PBE+D3(BJ) predicts that TiSnS4 [P3m1] (remark: doubtful) has a mean electronic relative permittivity of 13.29 and a long-wavelength refractive index (mean over directions) of 3.646.